First-principles data

- LiFe5O8 (F-43m), compare: structure: PBEsol against the same structure relative energy ΔE_PBEsol referenced to the lower-energy structure reported for the trial 35 meV per atom
- LuAuGe (F-43m), compare: structure: PBEsol against the same structure relative energy ΔE_PBEsol referenced to the lower-energy structure reported for the trial 73 meV per atom